Simulation summary

r2SCAN+rVV10 run on In4Ga3O9(AsO4) (R-3) finished: density = 6.37 g/cm^3, decomposition energy (negative if stable) = 107 meV per atom, E_coh = 4.67 eV per atom
r2SCAN+rVV10 run on monoclinic CsSc₅Hf₂S₁₂ (C2/m) finished: density = 3.61 g/cm^3, decomposition energy (negative if stable) = 1 meV per atom, E_coh = 5.69 eV per atom